Formula & Case & Method & Remark & Net Rh growth per cycle (300 °C) [atoms/nm²] & Net Rh growth per cycle (400 °C) [atoms/nm²] \\
\hline
thermal ALD of rhodium on (211)-oriented rhodium by sequential exposure to Rh(C2H4)2(acetylacetonate) and N2H4 & doses: 10 Pa for 2 s then 100 Pa for 10 s, with 5 s purges, acac: acetylacetonate & a mean-field microkinetic model on r²SCAN+rVV10//rev-vdW-DF2 (worse than guessing on published processes) & this model missed its lab check; every site acts as a step edge in the model; the model has no sink for the precursor's carbon, so any that stays limits growth; the slab's lower magnetic state isn't used; self-limited growth & 2.4 & 1.7 \\